Simulation summary

Task: estimate the PBEsol result for cubic Sr2CaMoO6 in Fm-3m.
Answer: a 8.223 angstrom, mass density 4.864 g/cc, average nearest-neighbor distance 2.137 angstrom, smallest first-neighbour distance of oxygen 1.905 angstrom and longest O bond length in the first coordination shell 1.905 angstrom